We ran DFT-r2SCAN on a Zn atom (bonded to 4 O; 3.73 Å from the defect) at an O vacancy (charge 0; the missing O was bonded to 1 In, 1 Ga and 2 Zn; nearest metals Ga at 1.5 Å, In at 1.9 Å, Zn at 2.4 Å, Zn at 2.5 Å and Zn at 3.6 Å) in amorphous InGaZnO4 of low density (5.24 g/cm³) (remark: such values missed their lab check; a learned potential made the glass) and found that its nuclear quadrupole coupling constant C_Q of ⁶⁷Zn is -24.4 MHz and its η (EFG) is 0.55.